| formula | space group | case | functional | remark | result |
|---|---|---|---|---|---|
| monoclinic MoHfO5 | Cm, no. 8 | Cm ordered phase, 71% dissimilar pairs | LDA | doubtful: it includes the strain energy of another functional's geometry | formation energy -2.90 eV/atom |
| cubic Ga2AgAu | Fm-3m, no. 225 | - | MS2 | - | density of states within about 0.2 eV of the Fermi level 0.365 states/eV per atom; mean Fermi velocity 11.60 10⁵ m/s |
| orthorhombic W2V | Fmmm, no. 69 | (001)-plane biaxial strain: +1.6% | GGA-PBEsol | - | volume 15.1 Å³/atom |
| ZrSi | Cmmm | started as Pmm2 | revPBE | - | density of states within about 0.4 eV of the Fermi level 0.523 states/eV per atom; energy relative to the Cmmm structure 0.25 meV/atom |
| tetragonal Co7Fe | P4/mmm, no. 123 | uniaxial strain ε = -1.5% along [100] | GGA-PBEsol | - | volume 10.5 Å³/atom |
| cubic AgPt3 | Pm-3m, no. 221 | lattice fixed to that of Pt3Zn | WC+SOC | doubtful | density of states within about 0.2 eV of the Fermi level 0.882 states/eV per atom |
| orthorhombic NiSrF4 | Cmc2_1, no. 36 | - | r²SCAN | - | magnetic moment 0.00 μB/atom |
| PtNiSi | Pm | - | MACE-MPA-0 (machine-learned potential) | - | shear modulus (Hill average) 50.55 GPa; Young's modulus (Hill average) 138.9 GPa; Poisson's ratio (Hill average) 0.374; longitudinal speed of sound in a polycrystal 4.597 km/s; transverse speed of sound in a polycrystal 2.062 km/s; elastic Debye temperature 293.6 K |